{"formula": "(001) pseudobrookite magnesium dititanate surface", "case": "10.1 Å thick film", "xc": "r2SCAN+rVV10", "IP [eV]": 6.44}
{"formula": "Ba3P", "sg": "P-31m", "case": "Sr substituting for Ba, 1 in 18", "xc": "r2SCAN+SOC", "DOS within ~0.4 eV of EF [states/eV per atom]": 1.060}
{"formula": "MgSn2GeO4", "sg": "Pm", "case": "sheet, 2 monolayers", "xc": "r2SCAN+rVV10", "remark": "doubtful", "electron affinity χ [eV]": 2.63}
{"formula": "ordered Sc0.5In0.25Ga0.25N", "sg": "I4/mmm", "xc": "LAK", "remark": "doubtful: it includes the strain energy of another functional's geometry", "heat of formation [eV/atom]": -1.01}